Calculations on AcGaTiO5 [C2/c] with r2SCAN yield a calculated spin-orbit-corrected direct band-gap energy of 3.33 eV.
Calculations on PbBiF5 [P1] with r2SCAN yield a calculated spin-orbit-corrected direct band-gap energy of 4.15 eV.
With r2SCAN, we obtain for Rb2In2(Te4O10)(TeO3)2 [P-1] a calculated spin-orbit-corrected direct band-gap energy of 3.56 eV.
With r2SCAN, we obtain for Ba2PbB6O12 [R-3c] a calculated spin-orbit-corrected direct band-gap energy of 4.35 eV.
Calculations on Sr2Zn2O2TeS [P3m1] with r2SCAN yield a calculated spin-orbit-corrected direct band-gap energy of 0.86 eV.
With r2SCAN+rVV10, we obtain for MgScInTe3 [Cmcm] a calculated spin-orbit-corrected direct band-gap energy of 1.12 eV.
With r2SCAN, we obtain for Na3Tl(TeO3)2 [P-3] a calculated spin-orbit-corrected direct band-gap energy of 3.03 eV.
Calculations on K2PbAs2O7 [R32] with r2SCAN yield a calculated spin-orbit-corrected direct band-gap energy of 3.50 eV.